Calculated properties

According to PBEsol on HSE06 geometries, the La_Zr-Cl_O associate in baddeleyite (ZrO2) (S = 1/2 center of charge -1 and roughly C1 symmetry, on the O site coordinated by 3 Zr at 2.09 Å on average) has a net spin on all the Cl atoms of 0.01 electrons, a net spin on all the La atoms of 0.00 electrons, a net spin on all the O atoms of 0.30 electrons and a net spin on all the Zr atoms of 0.68 electrons.